DFT-PBEsol gives a (110) slab of CsSnS3 (#2) (slab thickness = 10.8 Å) a surface energy of 0.18 J/m2. DFT-r2SCAN gives a (101) slab of PdAgSn4 (#123) (slab thickness = 15.1 Å) a surface energy of 0.51 J/m2. DFT-r2SCAN predicts that a (010) slab of CdHgZnSe3 (#8) (slab thickness = 6.3 Å) has a surface energy of 0.33 J/m2. DFT-HSE06 predicts that a (010) slab of Au3Sb2 (#55) (slab thickness = 16.8 Å) (remark: doubtful: it includes the strain energy of another functional's geometry) has a surface energy of 0.40 J/m2.